Relaxed structures from a DFT study of N on O's site in ZrO2 (P21/c)

They can include metastable forms and reference structures, such as a clean host or a free molecule. Learned potentials proposed many of the starting structures, and made any amorphous part.

A periodic cell (NO95Zr48, charge +3), relaxed in HSE06:
144
Lattice="-4.2917 -10.4497 -5.2508 4.2917 -10.4497 5.2508 -11.1685 5.2249 5.2802" pbc="T T T"
Zr -3.533 -10.328 -3.739
O -4.987 -9.112 -2.759
O -4.506 -11.781 -2.507
O -4.508 -6.579 -2.497
O -2.573 -14.732 -1.905
O -2.611 -9.569 -1.935
O -2.614 -4.35 -1.868
O -7.781 -9.524 -1.834
Zr -6.098 -10.666 -1.5
Zr -6.059 -5.45 -1.513
Zr -3.801 -13.276 -1.11
Zr -3.827 -8.095 -1.11
Zr -8.974 -8.035 -1.111
O -2.07 -12.142 -0.899
O -2.11 -17.376 -0.789
O -2.141 -6.957 -0.756
O -7.313 -6.893 -0.756
O -7.291 -12.133 -0.742
O -0.142 -19.644 -0.117
O -5.357 -14.403 -0.119
O -0.215 -14.429 -0.129
O -10.567 -9.165 -0.082
O -5.398 -9.183 -0.12
O -0.222 -9.191 -0.125
O -5.394 -3.958 -0.122
O -0.241 -4.026 -0.128
O -10.432 -3.885 -0.093
O -4.93 -11.729 0.121
O -10.336 -6.531 0.054
O -4.949 -6.519 0.13
N -12.891 -5.206 0.315
O -3.013 -13.965 0.737
O -3.028 -8.799 0.739
O -13.065 -3.836 0.71
O -3.053 -3.579 0.74
O -8.229 -8.739 0.786
O -8.156 -3.52 0.813
Zr -1.347 -18.065 1.106
Zr -6.48 -12.855 1.089
Zr -1.327 -12.834 1.086
Zr -6.501 -7.626 1.117
Zr -1.36 -7.622 1.118
Zr -6.468 -2.377 1.129
Zr -1.43 -2.423 1.12
Zr -11.51 -2.336 1.13
Zr -11.524 -7.797 1.218
Zr -4.211 -15.457 1.512
Zr 0.904 -15.478 1.524
Zr -9.334 -10.275 1.542
Zr -4.243 -10.235 1.532
Zr 0.914 -10.231 1.535
Zr -4.264 -5.024 1.528
Zr 0.905 -5.02 1.532
Zr -4.259 0.234 1.526
O -12.685 -5.932 1.554
Zr -9.372 -4.985 1.553
O -2.534 -16.583 1.84
O -2.543 -11.374 1.842
O -7.7 -11.417 1.892
O -7.742 -6.163 1.869
O -2.578 -6.192 1.896
O -7.701 -0.888 1.889
O -2.565 -0.919 1.863
O -5.806 -14.342 2.518
O -0.651 -14.332 2.485
O -5.815 -9.121 2.512
O -0.646 -9.09 2.512
O -10.929 -3.866 2.537
O -5.807 -3.892 2.518
O -0.641 -3.876 2.496
O -5.815 1.368 2.53
O -10.91 -9.162 2.556
O -0.208 -11.782 2.745
O -0.187 -6.526 2.746
O -5.347 -16.959 2.754
O -10.521 -11.812 2.767
O -5.349 -11.8 2.763
O -10.567 -6.601 2.78
O -5.386 -6.569 2.766
O -10.491 -1.322 2.775
O -5.368 -1.332 2.766
O -8.546 -14.59 3.298
O -3.448 -14.737 3.386
O -8.599 -9.555 3.424
O -3.446 -9.495 3.39
O 1.683 -9.536 3.414
O -8.629 -4.323 3.418
O -3.439 -4.269 3.354
O -8.61 1.039 3.429
Zr -6.869 -15.701 3.717
Zr -1.755 -10.651 3.729
Zr -1.782 -5.434 3.739
Zr -12.131 -0.3 3.743
Zr -6.926 -0.216 3.739
Zr -12.089 -10.686 3.764
Zr -6.904 -10.671 3.756
Zr -12.04 -5.371 3.782
Zr -6.925 -5.448 3.752
Zr 0.456 -13.3 4.127
Zr -9.835 -13.245 4.112
Zr -10.047 2.306 4.136
Zr -4.594 -13.248 4.157
Zr -9.807 -8.078 4.205
Zr -4.666 -8.051 4.167
Zr 0.465 -8.051 4.162
Zr -4.675 -2.854 4.151
Zr -9.812 -2.82 4.188
O 2.151 -12.182 4.453
O -2.955 -12.111 4.51
O -8.137 -6.926 4.506
O -8.131 -1.681 4.489
O -8.133 -12.144 4.564
O -3.036 -6.816 4.595
O -1.096 -9.164 5.145
O -6.242 -3.943 5.144
O -6.224 -9.16 5.151
O -10.921 -11.764 5.402
O -5.75 -11.679 5.401
O -0.62 -11.718 5.384
O -10.935 -6.493 5.409
O -5.804 -6.487 5.413
O -0.643 -6.5 5.384
O -10.957 -1.3 5.408
O -5.784 -1.269 5.391
O -11.044 3.861 5.408
O -3.874 -8.754 6.022
O 1.26 -8.756 6.024
O -3.842 -3.632 5.974
O -9.029 1.905 5.96
O -9.041 -8.781 6.056
O -9.053 -3.512 6.056
Zr -7.365 -7.612 6.365
Zr -2.214 -7.586 6.404
Zr -7.352 -2.395 6.357
Zr -5.071 -10.182 6.8
Zr -5.105 -5.004 6.798
O -8.6 -11.494 7.146
O -8.553 -6.128 7.126
O -8.534 -0.855 7.083
O -3.532 -6.306 7.42
O -6.718 -9.138 7.778
O -6.656 -3.905 7.766
O -6.236 -6.59 8.07
Zr -7.823 -5.457 9.011

A periodic cell (NO95Zr48, charge +2, net moment 1 μB), relaxed in HSE06:
144
Lattice="-4.2917 -10.4497 -5.2508 4.2917 -10.4497 5.2508 -11.1685 5.2249 5.2802" pbc="T T T"
Zr -3.359 -10.209 -3.722
O -4.947 -9.105 -2.756
O -4.473 -11.773 -2.499
O -4.464 -6.55 -2.512
O -7.749 -9.547 -1.861
O -2.608 -14.773 -1.846
O -2.612 -9.552 -1.839
Zr -6.06 -10.69 -1.522
Zr -6.048 -5.457 -1.513
Zr -3.812 -13.286 -1.098
Zr -8.97 -8.063 -1.101
Zr -3.799 -8.066 -1.101
O -2.117 -17.396 -0.793
O -2.102 -12.159 -0.785
O -2.057 -6.981 -0.795
O -12.398 -6.913 -0.759
O -7.26 -6.929 -0.792
O -2.671 -4.373 -0.831
O -7.28 -12.129 -0.747
O -0.213 -19.629 -0.139
O -5.364 -14.409 -0.125
O -0.24 -14.423 -0.15
O -10.529 -9.177 -0.115
O -5.382 -9.196 -0.128
O -0.212 -9.185 -0.124
O -0.124 -3.96 -0.126
O -10.544 -3.927 -0.101
O -5.325 -3.911 -0.076
O -4.933 -11.735 0.127
O -10.061 -6.486 0.133
O -4.95 -6.512 0.119
N -2.706 -3.956 0.463
O -3.018 -13.977 0.782
O -8.196 -8.763 0.779
O -3.058 -8.744 0.783
O -13.36 -3.469 0.833
O -8.199 -3.521 0.798
Zr -1.359 -18.095 1.093
Zr -6.498 -12.845 1.111
Zr -1.354 -12.82 1.072
Zr -11.626 -7.612 1.124
Zr -6.522 -7.638 1.104
Zr -1.356 -7.625 1.104
Zr -11.658 -2.36 1.143
Zr -6.529 -2.395 1.133
Zr -1.23 -2.363 1.093
Zr 0.847 -15.539 1.4
Zr -4.232 -15.455 1.528
Zr -9.4 -10.238 1.546
Zr -4.277 -10.227 1.515
Zr 0.911 -10.207 1.509
Zr -9.406 -5.006 1.536
Zr 0.943 -4.991 1.527
Zr -4.242 0.227 1.548
Zr -4.333 -5.076 1.551
O -2.502 -16.564 1.847
O -2.565 -11.344 1.832
O -2.572 -1.014 1.842
O -7.713 -11.39 1.89
O -2.579 -6.168 1.857
O -12.83 -6.109 1.858
O -7.695 -6.138 1.857
O -7.7 -0.895 1.852
O -5.78 -14.335 2.515
O -0.453 -14.316 2.533
O -10.955 -9.115 2.517
O -5.832 -9.105 2.514
O -0.664 -9.094 2.502
O -10.963 -3.877 2.521
O -5.836 -3.899 2.525
O -0.632 -3.861 2.492
O -5.8 1.346 2.511
O -0.263 -11.738 2.724
O -0.22 -6.548 2.747
O -5.344 -17.009 2.754
O -10.509 -11.812 2.761
O -5.362 -11.787 2.768
O -10.505 -6.574 2.775
O -5.367 -6.565 2.766
O -10.503 -1.352 2.781
O -5.367 -1.347 2.75
O -3.413 -4.202 3.257
O -8.605 -14.741 3.416
O -3.422 -14.742 3.411
O 1.665 -9.555 3.409
O -8.635 -9.543 3.445
O -3.5 -9.515 3.404
O -8.637 -4.343 3.433
O -8.623 0.907 3.421
Zr -6.906 -15.886 3.742
Zr -12.09 -10.685 3.719
Zr -1.84 -10.608 3.717
Zr -12.066 -5.441 3.746
Zr -1.773 -5.435 3.709
Zr -6.919 -0.222 3.745
Zr -6.928 -10.667 3.751
Zr -6.947 -5.457 3.758
Zr -11.953 -0.266 3.834
Zr 0.331 -13.075 4.125
Zr 0.464 -8.051 4.145
Zr -9.818 -13.295 4.158
Zr -4.673 -13.279 4.158
Zr -9.837 -8.059 4.178
Zr -4.696 -8.04 4.179
Zr -9.808 -2.858 4.175
Zr -4.67 -2.833 4.152
Zr -9.782 2.402 4.161
O 2.143 -12.197 4.469
O -2.958 -12.15 4.48
O -8.137 -6.955 4.508
O -3 -6.876 4.49
O -8.112 -1.719 4.475
O -8.162 -12.101 4.557
O -1.096 -9.18 5.133
O -6.23 -3.956 5.141
O -6.249 -9.171 5.157
O -10.962 -11.733 5.367
O -5.797 -11.712 5.403
O -0.627 -11.725 5.375
O -10.945 -6.5 5.402
O -5.804 -6.498 5.396
O -0.631 -6.5 5.378
O -10.916 -1.277 5.407
O -5.781 -1.272 5.386
O -10.944 3.965 5.391
O 1.249 -8.761 6.033
O -3.901 -8.739 6.038
O -3.874 -3.571 5.996
O -9.043 -3.524 6.055
O -9.028 1.729 6.07
O -9.106 -8.746 6.155
Zr -7.372 -7.631 6.391
Zr -2.198 -7.599 6.361
Zr -7.333 -2.401 6.361
Zr -5.103 -10.212 6.786
Zr -5.102 -5.015 6.787
O -8.573 -6.136 7.129
O -3.406 -6.142 7.129
O -8.544 -0.909 7.1
O -8.595 -11.239 7.244
O -6.696 -9.126 7.798
O -6.672 -3.906 7.769
O -6.228 -6.576 8.02
Zr -7.792 -5.438 8.985

A periodic cell (NO95Zr48, charge +3, net moment 2 μB), relaxed in HSE06:
144
Lattice="-4.2917 -10.4497 -5.2508 4.2917 -10.4497 5.2508 -11.1685 5.2249 5.2802" pbc="T T T"
Zr -3.374 -10.217 -3.699
O -4.949 -9.08 -2.735
O -4.5 -11.78 -2.498
O -4.482 -6.525 -2.507
O -7.746 -9.509 -1.861
O -2.59 -4.312 -1.861
O -2.624 -14.797 -1.84
O -2.629 -9.543 -1.823
Zr -6.054 -10.657 -1.524
Zr -6.071 -5.432 -1.514
Zr -3.836 -13.293 -1.108
Zr -8.965 -8.058 -1.081
Zr -3.836 -8.042 -1.089
O -2.113 -17.431 -0.791
O -2.141 -12.189 -0.806
O -12.438 -6.928 -0.756
O -2.123 -6.92 -0.794
O -7.257 -12.127 -0.744
O -7.305 -6.866 -0.705
O -0.207 -19.619 -0.094
O -5.401 -14.413 -0.107
O -0.209 -14.427 -0.124
O -10.526 -9.172 -0.09
O -5.39 -9.173 -0.113
O -0.27 -9.157 -0.127
O -10.537 -3.952 -0.098
O -0.22 -3.96 -0.126
O -5.356 -3.948 -0.128
O -4.924 -11.721 0.137
O -4.935 -6.492 0.118
O -10.096 -6.492 0.151
O -3.06 -13.996 0.774
O -8.182 -8.774 0.78
O -3.064 -8.72 0.797
O -8.149 -3.603 0.763
O -13.346 -3.493 0.827
O -3.024 -3.489 0.755
Zr -1.353 -18.057 1.119
Zr -1.406 -12.851 1.113
Zr -6.478 -12.834 1.13
Zr -11.655 -7.614 1.112
Zr -6.495 -7.624 1.118
Zr -1.368 -7.581 1.097
Zr -11.629 -2.402 1.128
Zr -6.469 -2.409 1.08
Zr -1.325 -2.387 1.095
Zr -4.263 -15.468 1.534
Zr -9.395 -10.218 1.549
Zr -4.252 -10.223 1.524
Zr 0.699 -10.17 1.467
Zr -4.196 -4.995 1.49
Zr 0.895 -5.02 1.532
Zr -4.24 0.215 1.534
Zr 0.912 -15.464 1.553
Zr -9.388 -5.018 1.556
O -2.522 -6.093 1.833
O -2.533 -0.911 1.834
O -2.566 -16.616 1.87
O -7.711 -11.345 1.891
O -2.546 -11.35 1.852
O -12.847 -6.12 1.864
O -7.666 -0.954 1.881
O -7.767 -6.284 2.067
O -5.823 -14.343 2.525
O -0.644 -14.314 2.496
O -10.994 -9.131 2.541
O -5.806 -9.1 2.521
O -0.713 -9.071 2.522
O -10.931 -3.92 2.534
O -5.795 -3.903 2.498
O -0.661 -3.874 2.5
O -5.812 1.329 2.52
O -0.195 -11.761 2.73
O -5.312 -6.545 2.723
O -5.391 -17.019 2.762
O -10.515 -11.802 2.779
O -5.367 -11.796 2.763
O -10.533 -6.604 2.787
O -0.208 -6.566 2.758
O -10.507 -1.376 2.774
O -5.337 -1.36 2.764
O 1.699 -9.644 3.284
O -8.665 -14.785 3.429
O -3.463 -14.748 3.385
O -3.481 -9.558 3.427
O -8.54 -4.256 3.375
O -3.475 -4.308 3.41
O -8.593 0.882 3.448
O -8.609 -9.419 3.468
Zr -6.774 -5.313 3.644
Zr -6.934 -15.895 3.747
Zr -12.115 -10.72 3.748
Zr -6.918 -10.682 3.73
Zr -12.127 -5.454 3.743
Zr -1.763 -5.44 3.744
Zr -1.787 -10.682 3.753
Zr -12.07 -0.243 3.765
Zr -6.891 -0.232 3.77
Zr 0.5 -13.261 4.128
Zr -10 -8.105 4.137
Zr -4.637 -8.056 4.133
Zr 0.475 -8.086 4.149
Zr -9.805 -13.255 4.186
Zr -4.682 -13.307 4.162
Zr -9.806 -2.848 4.169
Zr -4.621 -2.8 4.179
Zr -9.807 2.362 4.208
O 2.23 -12.148 4.363
O -2.985 -12.155 4.496
O -8.12 -12.143 4.491
O -2.975 -6.928 4.477
O -8.125 -1.714 4.516
O -8.528 -6.341 4.889
O -6.239 -9.195 5.138
O -1.092 -9.189 5.141
O -6.204 -3.935 5.147
O -5.89 -6.521 5.316
O -10.957 -11.723 5.414
O -5.775 -11.732 5.393
O -0.63 -11.729 5.368
O -11.065 -6.489 5.387
O -0.632 -6.525 5.381
O -10.943 -1.282 5.402
O -5.787 -1.259 5.411
O -10.927 3.971 5.419
O 1.28 -8.801 5.977
O -9.047 -3.625 6.03
O -3.937 -8.74 6.054
O -9.031 -8.537 6.083
N -8.63 -6.219 6.124
O -3.899 -3.512 6.073
O -9.058 1.695 6.061
Zr -7.139 -7.844 6.414
Zr -2.206 -7.628 6.375
Zr -7.359 -2.399 6.375
Zr -5.023 -10.311 6.811
Zr -5.105 -4.989 6.789
O -8.52 -11.296 7.083
O -3.456 -6.158 7.115
O -8.577 -0.951 7.127
O -6.589 -9.175 7.812
O -6.707 -3.916 7.779
O -6.398 -6.582 7.991
Zr -7.731 -5.356 9.121

A periodic cell (NO95Zr48, charge +1), relaxed in HSE06:
144
Lattice="-4.2917 -10.4497 -5.2508 4.2917 -10.4497 5.2508 -11.1685 5.2249 5.2802" pbc="T T T"
Zr -3.373 -10.219 -3.689
O -4.953 -9.094 -2.734
O -4.507 -11.788 -2.485
O -4.511 -6.56 -2.475
O -7.749 -9.509 -1.862
O -2.641 -14.796 -1.824
O -2.627 -9.553 -1.818
O -2.629 -4.345 -1.816
Zr -6.061 -10.662 -1.513
Zr -6.069 -5.439 -1.499
Zr -3.832 -13.285 -1.09
Zr -8.962 -8.052 -1.085
Zr -3.832 -8.053 -1.075
O -2.096 -17.454 -0.826
O -2.127 -12.18 -0.792
O -7.264 -12.139 -0.759
O -12.448 -6.923 -0.766
O -2.11 -6.95 -0.783
O -7.293 -6.887 -0.719
O -0.205 -19.623 -0.084
O -5.393 -14.416 -0.108
O -0.26 -14.435 -0.12
O -10.533 -9.157 -0.107
O -5.385 -9.182 -0.105
O -0.223 -9.2 -0.138
O -5.383 -3.959 -0.097
O -10.538 -3.944 -0.108
O -0.234 -3.948 -0.122
O -4.93 -11.726 0.143
O -10.102 -6.483 0.144
O -4.942 -6.497 0.158
O -3.061 -13.978 0.798
O -8.195 -8.753 0.792
O -3.049 -8.737 0.805
O -13.348 -3.503 0.823
O -8.189 -3.543 0.803
O -3.057 -3.494 0.794
Zr -1.356 -18.065 1.119
Zr -1.37 -12.85 1.117
Zr -6.495 -12.839 1.125
Zr -11.654 -7.614 1.11
Zr -1.35 -7.608 1.113
Zr -11.635 -2.396 1.129
Zr -6.483 -2.405 1.113
Zr -1.348 -2.4 1.105
Zr -6.512 -7.588 1.156
Zr 0.908 -10.226 1.368
Zr -4.261 -15.464 1.533
Zr -9.398 -10.215 1.545
Zr -4.251 -10.224 1.536
Zr 0.896 -5.001 1.527
Zr -4.243 0.215 1.521
Zr 0.903 -15.468 1.553
Zr -9.396 -5.01 1.565
Zr -4.262 -5.002 1.562
O -2.542 -11.36 1.844
O -2.541 -6.12 1.848
O -2.533 -0.902 1.833
O -2.562 -16.61 1.855
O -7.704 -11.346 1.878
O -12.851 -6.125 1.865
O -7.681 -0.916 1.863
O -7.752 -6.189 1.991
O -5.821 -14.337 2.519
O -0.668 -14.333 2.52
O -10.991 -9.129 2.528
O -5.808 -9.101 2.523
O -0.639 -9.109 2.484
O -10.966 -3.894 2.522
O -0.666 -3.877 2.504
O -5.803 1.34 2.502
O -5.833 -3.884 2.554
O -0.167 -11.792 2.708
O -0.2 -6.575 2.75
O -5.378 -17.015 2.762
O -10.514 -11.794 2.783
O -5.367 -11.793 2.768
O -10.535 -6.601 2.776
O -5.375 -6.545 2.786
O -10.511 -1.344 2.772
O -5.34 -1.34 2.756
O 1.734 -9.694 3.264
O -8.668 -14.789 3.437
O -3.479 -14.771 3.412
O -3.465 -9.557 3.419
O -8.619 -9.479 3.448
O -3.471 -4.315 3.43
O -8.615 0.906 3.442
O -8.643 -4.284 3.451
Zr -6.934 -15.892 3.745
Zr -12.114 -10.701 3.748
Zr -6.919 -10.67 3.739
Zr -1.76 -10.681 3.714
Zr -12.097 -5.462 3.741
Zr -1.759 -5.452 3.737
Zr -6.902 -0.215 3.747
Zr -12.088 -0.229 3.762
Zr -6.965 -5.376 3.873
Zr 0.482 -13.275 4.149
Zr 0.49 -8.116 4.102
Zr -4.657 -8.038 4.144
Zr -9.811 -13.259 4.186
Zr -4.672 -13.291 4.167
Zr -9.959 -8.127 4.177
Zr -9.828 -2.791 4.175
Zr -4.658 -2.821 4.169
Zr -9.839 2.376 4.187
O 2.227 -12.174 4.379
O -2.962 -12.168 4.478
O -8.125 -12.146 4.489
O -2.949 -6.942 4.469
O -8.103 -1.703 4.48
O -8.302 -6.837 4.647
O -6.254 -9.165 5.139
O -1.071 -9.191 5.113
O -6.208 -3.901 5.182
O -10.963 -11.732 5.422
O -5.786 -11.708 5.393
O -0.625 -11.729 5.366
O -10.996 -6.526 5.371
O -5.725 -6.543 5.376
O -0.614 -6.523 5.373
O -10.962 -1.255 5.398
O -5.783 -1.24 5.399
O -10.934 3.967 5.435
N -8.307 -5.93 5.817
O -3.905 -8.751 6.045
O 1.29 -8.813 5.955
O -9.1 -8.71 6.109
O -3.905 -3.52 6.071
O -9.14 -3.367 6.11
O -9.077 1.718 6.058
Zr -7.273 -7.729 6.352
Zr -2.202 -7.617 6.36
Zr -7.362 -2.371 6.382
Zr -5.069 -10.248 6.803
Zr -5.128 -5.001 6.791
O -8.551 -11.347 7.119
O -3.434 -6.145 7.114
O -8.542 -0.86 7.102
O -6.639 -9.134 7.8
O -6.707 -3.89 7.798
O -6.42 -6.56 8.002
Zr -7.721 -5.37 9.133

A periodic cell (NO95Zr48, charge +2, net moment 1 μB), relaxed in HSE06:
144
Lattice="-4.2917 -10.4497 -5.2508 4.2917 -10.4497 5.2508 -11.1685 5.2249 5.2802" pbc="T T T"
Zr -3.398 -10.219 -3.733
O -4.982 -9.126 -2.734
O -4.701 -11.81 -2.528
O -4.5 -6.571 -2.49
O -7.728 -9.662 -1.959
O -2.589 -14.781 -1.827
O -2.653 -9.562 -1.842
O -2.583 -4.212 -1.837
Zr -6.087 -5.467 -1.525
Zr -6.002 -10.586 -1.395
Zr -3.801 -13.306 -1.067
Zr -8.956 -8.091 -1.109
Zr -3.795 -8.031 -1.088
O -7.217 -12.155 -0.87
O -2.097 -17.382 -0.778
O -2.137 -12.148 -0.777
O -7.255 -6.982 -0.798
O -12.416 -6.93 -0.764
O -2.112 -6.915 -0.778
O -0.204 -19.613 -0.114
O -5.378 -14.401 -0.117
O -0.221 -14.391 -0.123
O -10.526 -9.189 -0.118
O -5.361 -9.167 -0.082
O -0.232 -9.176 -0.123
O -10.553 -3.966 -0.099
O -5.38 -3.966 -0.106
O -0.236 -3.951 -0.119
O -10.071 -6.524 0.135
O -4.942 -6.497 0.144
O -4.914 -11.702 0.154
O -8.161 -8.8 0.728
O -3.053 -13.967 0.79
O -3.038 -8.729 0.798
O -13.354 -3.522 0.826
O -8.217 -3.538 0.794
O -3.006 -3.479 0.787
O -2.484 -0.853 0.836
Zr -1.356 -18.059 1.106
Zr -6.486 -12.842 1.107
Zr -1.343 -12.839 1.102
Zr -11.65 -7.622 1.127
Zr -6.505 -7.606 1.127
Zr -1.326 -7.625 1.111
Zr -1.194 -2.601 1.131
Zr -11.645 -2.389 1.135
Zr -6.541 -2.404 1.124
Zr -4.257 -15.46 1.539
Zr 0.905 -15.436 1.526
Zr -9.395 -10.234 1.534
Zr 0.91 -10.241 1.547
Zr 0.977 -5.068 1.538
Zr -9.417 -5.015 1.543
Zr -4.37 0.265 1.451
Zr -4.233 -10.216 1.566
Zr -4.239 -5.013 1.551
O -2.543 -16.574 1.844
O -7.688 -11.358 1.84
O -2.528 -6.121 1.846
O -2.547 -11.353 1.851
O -12.901 -6.159 1.874
O -7.718 -6.16 1.869
O -7.7 -0.908 1.864
O -0.682 -14.353 2.504
O -5.818 -14.327 2.51
O -10.961 -9.114 2.517
O -5.814 -9.089 2.524
O -0.643 -9.128 2.509
O -10.979 -3.892 2.531
O -5.803 -3.875 2.515
O -0.6 -3.938 2.532
O -5.82 1.351 2.504
O -5.336 -1.325 2.738
O -5.36 -17.024 2.764
O -10.492 -11.796 2.771
O -5.368 -11.785 2.768
O -0.231 -11.815 2.764
O -10.543 -6.566 2.77
O -0.199 -6.582 2.754
O -5.36 -6.545 2.767
O -10.523 -1.347 2.774
O -8.628 -14.763 3.428
O -3.493 -14.792 3.427
O -8.61 -9.511 3.394
O -3.488 -9.542 3.436
O 1.717 -9.507 3.399
O -8.625 -4.309 3.407
O -3.458 -4.315 3.407
O -8.623 0.894 3.433
Zr -6.917 -15.894 3.749
Zr -6.923 -10.663 3.739
Zr -1.806 -10.685 3.729
Zr -1.774 -5.469 3.746
Zr -6.93 -5.436 3.749
Zr -12.081 -0.228 3.737
Zr -12.046 -10.674 3.77
Zr -12.091 -5.445 3.757
Zr -6.929 -0.239 3.75
Zr -4.659 -2.82 4.145
Zr -9.801 -13.263 4.181
Zr -4.697 -13.289 4.161
Zr 0.367 -13.313 4.163
Zr -9.825 -8.055 4.174
Zr 0.493 -8.051 4.151
Zr -4.698 -8.05 4.175
Zr -9.833 -2.852 4.175
Zr -9.794 2.393 4.152
O -3.003 -12.18 4.465
O -8.127 -12.138 4.506
O -8.158 -6.88 4.54
O -2.988 -6.927 4.48
O -8.13 -1.712 4.497
N 1.843 -11.72 4.793
O -6.25 -9.179 5.15
O -1.116 -9.174 5.129
O -6.227 -3.953 5.14
O -10.941 -11.705 5.413
O -5.794 -11.724 5.4
O -0.739 -11.716 5.382
O -10.959 -6.491 5.41
O -5.801 -6.495 5.395
O -0.651 -6.491 5.38
O -10.935 -1.271 5.402
O -5.782 -1.281 5.379
O -10.998 3.91 5.361
O -9.043 -8.772 6.032
O -9.031 -3.576 6.046
O -3.895 -3.496 6.028
O -3.919 -8.732 6.061
O 1.194 -8.695 6.05
O -9.073 1.699 6.056
Zr -7.361 -7.619 6.384
Zr -2.223 -7.593 6.361
Zr -7.335 -2.411 6.357
Zr -5.112 -10.229 6.791
Zr -5.085 -4.994 6.778
O -8.574 -11.354 7.146
O -3.394 -6.108 7.103
O -8.531 -0.937 7.131
O -8.618 -6.249 7.279
O -6.664 -9.104 7.785
O -6.665 -3.886 7.77
O -6.195 -6.552 8.011
Zr -7.698 -5.375 8.985

A periodic cell (NO95Zr48, charge -1), relaxed in HSE06:
144
Lattice="-4.2917 -10.4497 -5.2508 4.2917 -10.4497 5.2508 -11.1685 5.2249 5.2802" pbc="T T T"
Zr -3.383 -10.232 -3.727
O -4.95 -9.108 -2.74
O -4.493 -11.781 -2.493
O -4.497 -6.574 -2.498
O -2.606 -14.765 -1.839
O -2.613 -9.554 -1.831
O -7.771 -9.542 -1.82
O -2.634 -4.376 -1.829
Zr -6.062 -10.679 -1.514
Zr -6.05 -5.435 -1.515
Zr -3.822 -13.284 -1.109
Zr -8.963 -8.057 -1.087
Zr -3.815 -8.065 -1.097
O -2.109 -17.377 -0.78
O -7.265 -12.163 -0.766
O -2.105 -12.165 -0.791
O -12.396 -6.953 -0.779
O -2.099 -6.955 -0.793
O -7.255 -6.934 -0.776
O -0.226 -19.628 -0.115
O -5.384 -14.4 -0.116
O -0.222 -14.406 -0.132
O -10.525 -9.182 -0.11
O -5.382 -9.18 -0.111
O -0.223 -9.186 -0.126
O -10.534 -3.959 -0.108
O -5.408 -3.968 -0.095
O -0.207 -3.978 -0.123
O -4.931 -11.721 0.136
O -10.075 -6.494 0.144
O -4.92 -6.503 0.131
O -3.05 -13.964 0.789
O -8.202 -8.731 0.811
O -3.051 -8.741 0.796
O -13.35 -3.512 0.814
O -8.212 -3.506 0.81
O -3.062 -3.533 0.82
Zr -1.368 -2.361 1.047
Zr -1.337 -18.069 1.104
Zr -6.494 -12.842 1.115
Zr -1.338 -12.843 1.105
Zr -11.645 -7.617 1.119
Zr -6.492 -7.615 1.111
Zr -1.34 -7.617 1.105
Zr -11.647 -2.393 1.12
Zr -6.489 -2.398 1.109
Zr -4.24 -15.452 1.533
Zr 0.906 -15.454 1.528
Zr -9.4 -10.228 1.546
Zr -4.248 -10.229 1.536
Zr 0.913 -10.222 1.522
Zr -9.399 -5.004 1.545
Zr -4.256 -5.006 1.533
Zr 0.903 -4.996 1.525
Zr -4.243 0.22 1.532
O -2.539 -16.577 1.845
O -2.55 -11.358 1.841
O -7.685 -6.117 1.848
O -2.538 -6.129 1.841
O -7.69 -0.896 1.847
O -7.688 -11.344 1.853
O -12.826 -6.119 1.861
O -2.558 -0.902 1.886
O -5.808 -14.334 2.514
O -0.665 -14.341 2.486
O -10.958 -9.101 2.521
O -5.814 -9.109 2.516
O -0.672 -9.107 2.5
O -10.961 -3.881 2.524
O -5.815 -3.884 2.523
O -0.648 -3.899 2.515
O -5.808 1.342 2.508
O -0.22 -11.783 2.738
O -5.355 -17.021 2.762
O -10.508 -11.774 2.78
O -5.363 -11.796 2.765
O -10.502 -6.567 2.775
O -5.362 -6.574 2.763
O -0.202 -6.573 2.752
O -10.509 -1.343 2.772
O -5.362 -1.347 2.767
O -8.629 -14.785 3.442
O -3.48 -14.777 3.427
O -8.634 -9.557 3.443
O -3.484 -9.556 3.426
O 1.676 -9.513 3.383
O -8.635 -4.333 3.44
O -3.487 -4.336 3.436
O -8.632 0.9 3.432
Zr -6.923 -15.902 3.741
Zr -6.925 -10.674 3.747
Zr -1.768 -10.679 3.73
Zr -6.923 -5.449 3.745
Zr -1.765 -5.44 3.726
Zr -6.925 -0.221 3.738
Zr -12.077 -10.671 3.755
Zr -12.075 -5.452 3.755
Zr -12.078 -0.225 3.754
Zr 0.48 -8.064 4.146
Zr -9.836 -13.291 4.172
Zr -4.677 -13.287 4.165
Zr 0.53 -13.258 4.169
Zr -9.828 -8.058 4.175
Zr -4.675 -8.061 4.166
Zr -9.829 -2.833 4.175
Zr -4.677 -2.839 4.167
Zr -9.841 2.397 4.178
O -8.118 -12.171 4.475
O -2.974 -12.167 4.47
N 2.201 -12.162 4.46
O -8.109 -6.955 4.469
O -2.964 -6.945 4.467
O -8.117 -1.712 4.473
O -6.24 -9.182 5.147
O -1.086 -9.177 5.127
O -6.242 -3.958 5.14
O -10.942 -11.723 5.406
O -5.79 -11.72 5.393
O -0.657 -11.714 5.389
O -10.941 -6.5 5.399
O -5.785 -6.494 5.389
O -0.638 -6.487 5.383
O -10.942 -1.279 5.405
O -5.789 -1.269 5.398
O -10.859 3.954 5.418
O 1.246 -8.742 6.041
O -9.069 -8.725 6.079
O -3.91 -8.734 6.056
O -9.065 -3.496 6.056
O -3.911 -3.509 6.061
O -9.05 1.706 6.063
Zr -7.356 -7.607 6.381
Zr -2.199 -7.612 6.358
Zr -7.353 -2.386 6.377
Zr -5.107 -10.226 6.798
Zr -5.114 -5.001 6.798
O -8.544 -11.35 7.102
O -8.526 -6.082 7.057
O -3.391 -6.119 7.097
O -8.55 -0.9 7.117
O -6.676 -9.109 7.777
O -6.636 -3.843 7.757
O -6.207 -6.571 8.011
Zr -7.807 -5.485 9.021
